Calculated properties

| Compound | Symmetry | System | Theory | Result |
|---|---|---|---|---|
| Hf₂NiC | Cmcm | - | r2SCAN meta-GGA | calculated band gap E_g 0.00 eV |
| Cd₃Zn₃S₄Se₂(1 0 0) | C2 | film 12.1 angstroms in thickness | EV93 | electron affinity χ 3.43 eV |
| Sc₄Pt₂PdCu | R3̄m | Pt-site Ga (GaPt), 1 in every 8 substituted | HSE12s | N(E) within ~0.4 eV of E_F 0.465 states/eV per atom |
| Cu₅Ge(1 0 0) | C2/m | film 3.8 angstroms in thickness | r2SCAN meta-GGA | N(E) within ~0.2 eV of E_F 0.353 states/eV per atom |